Within HSE06, NaBiO2 (C2/c, monoclinic) is found to have a HSE06 birefringence at 248 nm of 0.675 and a real part of the complex refractive index at 248 nm from HSE06 bands of 2.51.

Within HSE06, SrCu2SiSe4 (I222, orthorhombic) is found to have a HSE06 birefringence at 248 nm of 0.279 and a real part of the complex refractive index at 248 nm from HSE06 bands of 2.88.